Simulation summary

hcp xenon [P6₃/mmc, no. 194]
functional: rev-vdW-DF2
enthalpy of formation: -0.16 eV/atom

AsS₃ [R3̄c, no. 167]
functional: hybrid DFT (HSE06)
calculated band gap Eg: 3.10 eV